Calculated properties

FePtP (space group P4/nmm) by LAK (remark: doubtful: it includes the strain energy of another functional's geometry) → energy of formation -0.05 eV/atom
TiNbSi2As2 (space group P4mm, tetragonal) by SevenNet-0 (machine-learned potential) → energy of formation -0.65 eV/atom